tellurobismuthite (dibismuth tritelluride) was studied in r2SCAN+D3(BJ), where its harmonic average of the effective mass of holes over crystal directions equals 0.165 m₀. Experimentally, it has a hole mass of 0.2 m_e (300 K).

Within LDA, C₁₀H₆Br₆N₂O₂ [P1̄] (remark: doubtful) is found to have a harmonic average of the effective mass of holes over crystal directions of 2.341 m₀.

SrHOF [P63mc] was studied in r2SCAN (remark: doubtful), where its harmonic average of the effective mass of holes over crystal directions equals 6.948 m₀.

Within PBEsol, Ag₂CdS₂Se₂Si [C2] (ε_biax = +1.6% in the (001) plane, all other strains zero) is found to have a harmonic average of the effective mass of holes over crystal directions of 1.035 m₀, a median optical transition energy of 4.489 eV, a total energy per atom referenced to zero strain of 4.372 meV atom⁻¹ and a mean biaxial stress (tension positive) of 1.971 GPa.

AsBi₂Ca₆N [Fm3̄m] was studied in PBEsol, where its harmonic average of the effective mass of holes over crystal directions equals 0.083 m₀.

Within r2SCAN, GePd₂S₆ [C2/m] is found to have a harmonic average of the effective mass of holes over crystal directions of 1.113 m₀.

Within rev-vdW-DF2, Sr2TeI2 [P-3m1] is found to have a harmonic average of the effective mass of holes over crystal directions of 0.623 m₀, a Hill-averaged shear modulus G_H of 8.80 GPa, an isotropic Young's modulus in the Voigt–Reuss–Hill (VRH) scheme of 22.43 GPa, a second-order elastic constant C11 of 34.32 GPa and a second-order elastic constant C12 of 11.41 GPa.

Within MN15-L, B₂CaTe₄ [I4/m] is found to have a harmonic average of the effective mass of holes over crystal directions of 0.583 m₀.

Within r2SCAN+D4+SOC, C₁₄H₉I [Pnma] (remark: doubtful) is found to have a harmonic average of the effective mass of holes over crystal directions of 3.873 m₀.

SSb₄Se₃Te₂ [R3m] (ε_biax = -3% in the (0001) plane, all other strains zero) was studied in TASK, where its harmonic average of the effective mass of holes over crystal directions equals 0.256 m₀.

BaPb₂Te₃ [P3̄m1] was studied in PBEsol, where its harmonic average of the effective mass of holes over crystal directions equals 0.258 m₀, its Hill-averaged shear modulus G_H equals 21.91 GPa, its isotropic Young's modulus in the Voigt–Reuss–Hill (VRH) scheme equals 55.58 GPa, its second-order elastic constant C11 equals 66.97 GPa and its second-order elastic constant C12 equals 18.64 GPa.

CaBr₂ (calcium dibromide) [R3̄m] was studied in MS1, where its harmonic average of the effective mass of holes over crystal directions equals 1.028 m₀.